Computed values

When the 119Sn Mössbauer parameters of LaNiSn₂ (Cmcm) is calculated with r²SCAN, the mean isomer shift against CaSnO3 or SnO2 is 1.80 mm/s.